| Crystal | Symmetry | Case | Theory | Result |
|---|---|---|---|---|
| orthorhombic MgCN₂ | Pnma | (0 1 0) slab, film thickness 4.9 Å | HSE06 | surface energy γ 0.76 J/m^2 |
| monoclinic InB₄Sb₅ | Cm | - | TM | mean density of states in a window of roughly ±0.4 eV centred on EF 0.118 states/eV per atom |